First-principles data

According to B2GP-PLYP-D3(BJ)//ωB97X-D3(BJ), the gas-phase dissociation SiEt2Cl2 → SiEt2Cl + Cl (remark: not checked against measurements) has a BDE at 0 K of 4.90 eV.

According to r2SCAN, an O atom (bonded to 3 Ga; 2.51 Å from the defect) at an O vacancy holding one H (charge +1; as H on metal; the missing O was bonded to 3 Ga; nearest metals Ga at 1.7 Å, Ga at 2.0 Å, Ga at 2.0 Å, Ga at 2.9 Å and Ga at 3.1 Å) in amorphous-phase Ga2O3 (remark: not checked against measurements; a learned potential made the glass; without the cell's charged background, about 0.2 eV higher per unit of positive charge; with the core hole its sign may differ) has an O 1s binding energy shift in the initial-state approximation, relative to the O mean in the pristine film of 0.50 eV and an initial-state chemical shift of the O 1s XPS binding energy from the same atom's defect-free value of 0.41 eV.

At the PBEsol level, W-doped Mo(110) with 0.25 ML W substituted in the surface layer (remark: the added element's arrangement is assumed) shows a workfunction of 4.8 eV.

At the RPBE//rev-vdW-DF2 level, C6* chain scission to CCCCC* and C* over Al-terminated Al3Ta(110) (chain-C6: a chain of bare carbon atoms) (remark: not checked against measurements) shows a ΔE of reaction with adsorbates at infinite separation of 0.92 eV.